Simulation summary

Compound  Symmetry  Case  Theory  Result
perovskite RbMnF3  Pm-3m  -  LDA  largest spin moment on one atom 4.763 μB
strontium yttrium iron oxide Sr₆Y₂Fe₄O₁₅  C2  -  PBE+U  largest spin moment on one atom 4.180 μB
calcium nickel tin oxide Ca₂NiSn₂O₇  P4̄2₁m  -  r²SCAN  largest spin moment on one atom 1.640 μB
rubidium manganese cobalt fluoride Rb₃MnCo₂F₉  P6₃/mmc  -  PBE+U  largest spin moment on one atom 4.690 μB
NaFe3Ir4O12  Immm  -  PBE+U  largest spin moment on one atom 3.700 μB
lithium manganese nickel oxide Li₃Mn₂Ni₂O₈  P1̄  -  PBE+U  largest spin moment on one atom 3.150 μB
monoclinic MnSb₂S₄  -  -  rev-vdW-DF2  largest spin moment on one atom 4.191 μB
La2MnSnO6  C2/m  -  vdW-DF-cx+U  largest spin moment on one atom 4.556 μB
manganese bismuth chloride Mn₂BiCl  P6̄m2  -  LDA  largest spin moment on one atom 4.478 μB
GdNiGa₂Al₂ intermetallic  Cmcm  -  PBE+U  largest spin moment on one atom 6.920 μB
V2Sn2S7Se  P3m1  +1% uniaxial strain along [11-20]  PBE+D3(BJ)  largest spin moment on one atom 1.102 μB; energy relative to the unstrained cell 0.480 meV/atom; uniaxial stress, positive in tension 0.883 GPa
SrYCo4O7  C2  -  r²SCAN  largest spin moment on one atom 2.670 μB
colquiriite-type LiCaVF₆  -  -  PBE+U  largest spin moment on one atom 1.856 μB
thallium nickel hafnium fluoride TlNiHf₂F₁₁  P1̄  -  r²SCAN  largest spin moment on one atom 1.800 μB
manganese zinc sulfide MnZn₄S₅  P3m1  biaxially strained by -2.4% in the (112̄0) plane  PBEsol  largest spin moment on one atom 4.434 μB
YRe₂Fe₁₀ intermetallic  Immm  -  PBE  largest spin moment on one atom 2.500 μB